Computed values

copper(II) sulphide (P42/mmc, tetragonal) (10 GPa) was studied in PBE, where its lowest Γ-point phonon frequency excluding acoustic modes (imaginary reported as negative) equals 124.0 cm^-1.
C1 Mo1 N1 Nb1 (P4/mmm, tetragonal) was studied in PET-OMat-S (machine-learned potential), where its lowest Γ-point phonon frequency excluding acoustic modes (imaginary reported as negative) equals -255.6 cm^-1.
TiPtSi (Pnma) (+1% biaxial strain in the (010) plane) was studied in PET-MAD-S 1.6 (machine-learned potential), where its lowest Γ-point phonon frequency excluding acoustic modes (imaginary reported as negative) equals 70.93 cm^-1.
Within PBEsol, Ba1 O2 S1 Ti1 (Pmm2, orthorhombic) (-2.4% isotropic strain within the (010) plane) is found to have a lowest Γ-point phonon frequency excluding acoustic modes (imaginary reported as negative) of -68.60 cm^-1.
Within PBEsol, aluminium nitride (+1.2% uniaxial strain parallel to [0001]) is found to have a lowest Γ-point phonon frequency excluding acoustic modes (imaginary reported as negative) of 232.5 cm^-1, an average high-frequency dielectric constant of 4.582, a directionally averaged long-wavelength refractive index of 2.141 and a double refraction (ne − no) of 0.058. When unstrained AlN (P63mc) is measured, the electronic permittivity is 4.6 and the refractive index is 2.2.
Mg4TiN4 (P-43m) (on the lattice of Mg4ZrN4) was studied in PBE, where its lowest Γ-point phonon frequency excluding acoustic modes (imaginary reported as negative) equals 159.8 cm^-1, its average high-frequency dielectric constant equals 6.610, its directionally averaged long-wavelength refractive index equals 2.571 and its double refraction (ne − no) equals 0.000.
nickel diarsenide (C2/c, monoclinic) was studied in PET-OMat-S (machine-learned potential), where its lowest Γ-point phonon frequency excluding acoustic modes (imaginary reported as negative) equals 44.25 cm^-1.
AuCu5Cl6 (R3) was studied in PET-OMat-S (machine-learned potential), where its lowest Γ-point phonon frequency excluding acoustic modes (imaginary reported as negative) equals -42.79 cm^-1.
ordered Sn0.5Ge0.5O2 (Cmmm, orthorhombic) was studied in SevenNet-l3i5 (machine-learned potential), where its lowest Γ-point phonon frequency excluding acoustic modes (imaginary reported as negative) equals 122.0 cm^-1.
rutile germanium(IV) oxide was studied in r2SCAN, where its lowest Γ-point phonon frequency excluding acoustic modes (imaginary reported as negative) equals 166.2 cm^-1.
Within EAM (force field), Co2 Fe3 (Fmmm, orthorhombic) is found to have a lowest Γ-point phonon frequency excluding acoustic modes (imaginary reported as negative) of 40.99 cm^-1.
Within r2SCAN, TaW2 (Fmmm) (+1.5% biaxial strain in the (001) plane) is found to have a lowest Γ-point phonon frequency excluding acoustic modes (imaginary reported as negative) of 125.2 cm^-1.
zincblende Si0.5Sn0.5 (uniaxial strain ∥ [111]: +2%, transverse dimensions constant) was studied in PET-OMat-S (machine-learned potential), where its lowest Γ-point phonon frequency excluding acoustic modes (imaginary reported as negative) equals 325.4 cm^-1.
MoAsBr (R3m) was studied in LDA, where its lowest Γ-point phonon frequency excluding acoustic modes (imaginary reported as negative) equals 149.9 cm^-1.
monoclinic calcium dicarbide-II was studied in PET-OMAD-S+D3(BJ) (machine-learned potential), where its lowest Γ-point phonon frequency excluding acoustic modes (imaginary reported as negative) equals 113.5 cm^-1.
Ga1 In1 O3 (R3c, rhombohedral) was studied in LDA, where its lowest Γ-point phonon frequency excluding acoustic modes (imaginary reported as negative) equals 139.1 cm^-1.